First-principles data

* CdGa2O6Si (#164): HSE06 computed maximum gap around the Fermi energy 2.053 eV, computed energy gap between occupied and unoccupied states 2.053 eV
* Ba6RhSb2 (#157), neutral carbon at an interstitial site (C_i), 27-atom cell: SOGGA D(E) averaged from about 0.4 eV below to about 0.4 eV above E_F 0.733 states/eV per atom
* Mg3N4SnSr (#8): PBEsol average electron effective mass 0.17 m₀
* BaGaPd (110) surface (#198), 9.6 Å film: HSE06 (remark: doubtful: it includes the strain energy of another functional's geometry) surface energy σ 0.63 J/m²